crystal & symmetry & case & functional & remark & result \\
\hline
sinoite (Si2N2O) & - & vacant Si site, charge -4, atom: N with 2 Si at 1.59 Å, 1.6 Å from the defect & HSE06 ΔSCF on r2SCAN geometries & such values missed their lab check & N 1s core-level shift relative to the perfect crystal -5.68 eV \\
amorphous SiO2 with 4.1 OH per nm² & - & N atom (in a molecule with no bond to the surface; bonded to 2 N; accepting an H bond from O) of intact adsorbed benzotriazole, coverage 0.69 per nm² & PBEsol ΔSCF on r2SCAN+rVV10 geometries & not checked against measurements; one small patch, and a learned potential made the glass; the surface is metastable, as it has a lower form & core-level N 1s binding-energy shift (relative to N bonded to 2 N in gaseous benzotriazole) 0.17 eV \\
clean Al(111) & - & N atom (in C6H18HfN3; bonded to 2 C and Hf, and to Al of the surface) of the adsorbed product of the step Hf(NMe2)4 → Hf(NMe2)3* + NMe2*, coverage 0.91 per nm² & PBEsol ΔSCF on r2SCAN+rVV10 geometries & not checked against measurements; the product may have lower forms & binding-energy shift ΔE_B of the N 1s level from that of N bound to 2 C and Hf in gaseous Hf[N(CH3)2]4 after addition of the adsorbate-free surface's work function φ 0.14 eV \\
hydroxyl-covered monoclinic ZrO2(-111) with a bridging OH density of 4.5 × 10¹⁴ cm⁻² & - & N atom (bonded to 2 C, and to Zr of the surface) of intact adsorbed pyridine, coverage 0.75 per nm² & HSE06 ΔSCF on r2SCAN+rVV10 geometries & not checked against measurements & core-level N 1s binding-energy shift (relative to N bonded to 2 C in gaseous pyridine) -0.04 eV \\
amorphous Si3N4 (NH2: 4.3 nm⁻², NH: 4.3 nm⁻²) & - & N atom (bonded to 2 C and Sn, and to Si of the surface) of intact adsorbed Sn(NMe2)4, coverage 0.86 per nm² & PBEsol ΔSCF on r2SCAN+rVV10 geometries & not checked against measurements; one small patch, and a learned potential made the glass; the surface is metastable, as it has a lower form; partly dissociated, with a bond stretched by over 18%; a bond of the surface opens & ΔE_B(N 1s) vs. gas-phase Sn[N(CH3)2]4 (N bonded to 2 C and Sn) 0.12 eV \\
hydroxylated monoclinic HfO2(-111), with 2.3 terminal OH and 2.3 bridging OH per nm² & - & N atom (in C4H11HfN2; bonded to 2 C and Hf, and to Hf of the surface; N-C 1.47 to 1.48 Å, N-Hf 2.16 Å, N-surface Hf 2.55 Å) of the adsorbed product of the step O-Hf(NMe2)3* → O-Hf(NMe2)(NMeCH2)* + HNMe2 (earlier: Hf(NMe2)4 binds at O-H and loses NMe2 as HNMe2), coverage 0.76 per nm² & HSE06 ΔSCF on r2SCAN+rVV10 geometries & not checked against measurements; the product may have lower forms & N 1s binding energy shift relative to N bonded to 2 C and one Hf in gas-phase TDMAH 0.43 eV \\
bare RuAl(110) & - & N atom (bonded to N and O) of intact adsorbed N2O, coverage 1.00 per nm² & PBEsol ΔSCF on r2SCAN+rVV10 geometries & not checked against measurements; at best metastable, as a reacted form is lower & core-level N 1s binding-energy shift (relative to N bonded to N and O in gaseous N2O, after adding the adsorbate-free surface's work function) -8.26 eV \\
Ir(111), with a quarter layer of O in fcc hollows (2×2) & - & N atom (in C10H28N5Ta; bonded to 2 C and Ta; N-C 1.32 to 1.47 Å, N-Ta 2.23 Å) of reacted Ta(NMe2)5 (split into C10H28N5Ta (on Ir and O) and 2 × H (on Ir)), coverage 0.98 per nm² & r2SCAN ΔSCF on r2SCAN+rVV10 geometries & not checked against measurements; other products may be lower & N 1s core-level shift with respect to the mean of the nonequivalent N sites bound to 2 C and Ta in gaseous PDMAT after adding the adsorbate-free surface's work function 0.35 eV; initial-state part of the N 1s shift (relative to N bonded to 2 C and Ta in gaseous Ta(NMe2)5, the mean over its unlike such atoms, after adding the adsorbate-free surface's work function) 2.58 eV; final-state (screening) part of the N 1s shift (relative to N bonded to 2 C and Ta in gaseous Ta(NMe2)5, the mean over its unlike such atoms, after adding the adsorbate-free surface's work function) -2.23 eV \\
clean Mo(110) & - & N atom (bonded to 2 C, and to 2 Mo of the surface) of intact adsorbed imidazole, coverage 0.89 per nm² & PBEsol ΔSCF on r2SCAN+rVV10 geometries & not checked against measurements & core-level N 1s binding-energy shift (relative to N bonded to 2 C in gaseous imidazole, after adding the adsorbate-free surface's work function) -1.03 eV \\
Si3N4/Al0.25Ga0.75N (polar faces) & - & N atom (bonded to 2 Al at 1.84 to 1.90 Å and 2 Ga at 1.95 to 2.00 Å; 1.8 Å from the defect's centre; 1.3 Å into the Al0.25Ga0.75N from the interface at the metal face (0001) of Al0.25Ga0.75N) at an Al dangling bond (backed by three N) (charge +1; 1.2 Å into the Al0.25Ga0.75N from the interface at the metal face (0001) of Al0.25Ga0.75N) in a stack & HSE06 ΔSCF & atoms' shifts narrowly missed their lab check; one small model of the interface & N 1s CLS vs. the mean BE in the defect-free Al0.25Ga0.75N interior 0.55 eV \\
TiN(001)/m-HfO2(010)/TiN(001) stack with 3.7 extra O atoms per nm² & - & N atom (bonded to 5 Ti at 2.08 to 2.19 Å; 2.9 Å from the defect's centre; in the electrode's outer plane) at F on N's site (in the electrode's outer plane) in a stack & r2SCAN ΔSCF & atoms' shifts narrowly missed their lab check; one small model of the interface & N 1s core-level shift relative to the same atom in the defect-free structure -0.17 eV \\
pristine p(2×2)-reconstructed Si(100) with buckled dimers & - & N atom (in C3H8N; bonded to 2 C, and to Si of the surface) of the adsorbed product of the step Hf(NEtMe)4 → Hf(NEtMe)3* + NEtMe*, coverage 0.85 per nm² & PBEsol ΔSCF on r2SCAN+rVV10 geometries & not checked against measurements; the product may have lower forms & N 1s core-level shift relative to N bonded to 2 C and one Hf in gas-phase Hf(NEtMe)4 0.16 eV \\
clean Ru(0001) & - & N atom (bonded to H and 2 C, and to Ru of the surface) of intact adsorbed HNMe2, coverage 0.99 per nm² & r2SCAN ΔSCF on r2SCAN+rVV10 geometries & not checked against measurements & core-level N 1s binding-energy shift (relative to N bonded to H and 2 C in gaseous HNMe2, after adding the adsorbate-free surface's work function) 0.08 eV; initial-state part of the N 1s shift (relative to N bonded to H and 2 C in gaseous HNMe2, after adding the adsorbate-free surface's work function) 3.16 eV; final-state (screening) part of the N 1s shift (relative to N bonded to H and 2 C in gaseous HNMe2, after adding the adsorbate-free surface's work function) -3.08 eV \\
O/TiN(111) (1 ML in bulk-continuation N sites, 1/3 of the O present as OH) & - & N atom (in C6H20N3Sn, which has no bond to the surface; bonded to 2 C and Sn) of reacted Sn(NMe2)4 (split into C6H20N3Sn (with H2 from the slab, with no bond to the surface) and C2H7N (with H from the slab, with no bond to the surface)), coverage 1.08 per nm² & PBEsol ΔSCF on r2SCAN+rVV10 geometries & not checked against measurements; an idealized termination; other products may be lower; the hole is probably overscreened in this small cell; a charge-transfer final state, so the main line may lie higher & N 1s binding energy shift with respect to N bound to 2 C and one Sn in gas-phase TDMASn after adding the work function of the adsorbate-free surface -1.24 eV \\
aluminum nitride AlN & - & vacant N site, charge -1, atom: N with 4 Al at 1.84 to 1.90 Å, 3.3 Å from the defect & HSE06 ΔSCF on r2SCAN geometries & such values missed their lab check; the ground state's spin is unsure & N 1s core-level shift relative to the perfect crystal -1.02 eV \\
h-BN & P6_3/mmc, No. 194 & B-on-N antisite defect, at the measured lattice, charge 0, atom: N with 3 B at 1.43 to 1.47 Å, 2.6 Å from the defect & r2SCAN ΔSCF & such values missed their lab check & N 1s core-level shift relative to the perfect crystal -0.26 eV; initial-state contribution to the N 1s core-level shift relative to the perfect crystal -0.16 eV; core-hole screening component of the nitrogen 1s XPS chemical shift vs. the defect-free crystal -0.10 eV \\